Calculated properties

Q: What does r²SCAN+rVV10 give for B2 CsCl?
A: The VB1–VB2 splitting is 0.00 eV.

Task: estimate the r²SCAN+rVV10 result for Al2BaSe4 in Cccm, No. 66.
Answer: VB1–VB2 splitting 0.00 eV

Q: What does DFT-r2SCAN give for Cs3SbCl2F6 in C2/m, No. 12?
A: The VB1–VB2 splitting is 0.00 eV.

Q: What does r²SCAN+rVV10 give for AuLaBaS3 in Cmcm, No. 63?
A: The VB1–VB2 splitting is 0.07 eV.